Calculated properties

A (001) slab of orthorhombic NiGe [No. 62] (8.6 Å thick film) was studied in DFT-PBE (remark: doubtful), where its density of states within about 0.2 eV of the Fermi level equals 0.484 states/eV per atom. Within PBE+D3(BJ), Ni-site Co (Co_Ni) in CdI2-type NiO2 (biaxial ε∥ = -0.5% on (0001), doping level 1/9) is found to have a net spin moment of the cell of 0.999 μB and a largest spin moment on one atom of 0.681 μB. A neutral Ga-site vacancy (V_Ga) (site 3 of 3) in Ga3InSe3S [No. 156] (supercell size: 32 atoms, reference: pure elements) was studied in vdW-DF2 (remark: doubtful: it includes the strain energy of another functional's geometry), where its defect formation energy equals 2.11 eV. Within optB88-vdW, Co-site Zn (Zn_Co) in CoMnLi2P2 [No. 115] (on 1 of 8 sublattice sites) is found to have a substitution energy of 1.32 eV. Within PBE+D3(BJ), a sheet of Zn2PI [R3m] (1 layer) is found to have a hole mass (harmonic mean over directions) of 0.182 m_e. Within DFT-PBE, the (11-20) surface of Ga3Al2NP4 [R3m] (5.6 Å film) is found to have an electron affinity of 4.82 eV. Within PET-OMat-S (machine-learned potential), CdNiPt2 [No. 12] is found to have a bulk modulus of 173 GPa. A (100) slab of WNbO4 [No. 119] (6.0 Å thick film) was studied in DFT-PBE, where its density of states within about 0.2 eV of the Fermi level equals 0.462 states/eV per atom. Within DFT (LDA), F substituting for H (next to 2 Ga, 2 H and 1 Zr) in ZrGaH3 [C2/c] (1 in 18) (remark: doubtful: it includes the strain energy of another functional's geometry) is found to have a substitution energy of -3.02 eV. Within DFT-PBEsol, In substituting for Ge (4-fold site) in gamma-Ge3N4 [Fd-3m] (1 in 12) is found to have a lattice constant a of 8.336 Å, a mean distance from the doped site to its 4 nearest neighbours of 2.065 Å and a change in volume per atom of 3.243 %. Within SevenNet-l3i5+D3(BJ) (machine-learned potential), K2SBr3I3 [No. 160] is found to have an energy of formation of -0.98 eV/atom. Hf substituting for W in WMo2C3 [P-6m2] (1 in 4) was studied in DFT-r2SCAN, where its substitution energy equals 0.63 eV. Experiment gives GeSb2Te4 (R-3m) a formation enthalpy of -79.14 kJ/mol (layered tetradymite-like, 298 K, silver-saturated, extrapolated from 455-505 K, EMF of galvanic cells). Within DFT-r2SCAN, hexagonal GeSb2Te4 [R-3m] (remark: doubtful: it includes the strain energy of another functional's geometry) is found to have an energy of formation of 0.04 eV/atom. PbSi4C5 [No. 82] was studied in DFT-PBEsol, where its lattice constant a equals 7.132 Å and its lattice constant c equals 4.536 Å. Within DFT-PBE, ScIn2N3 [No. 36] is found to have a volume of 15.5 Å³/atom. Within DFT-PBEsol, a (001) slab of NiTiSi2 (thickness ≈ 10 Å, indices referred to the ordered cell, Ta substituted for the outermost Ti) is found to have a mean distance to the nearest neighbour of 2.351 Å, a height between the outermost atoms of 7.678 Å and a distance from a replaced site to the nearest atom of the rest of the film of 2.521 Å.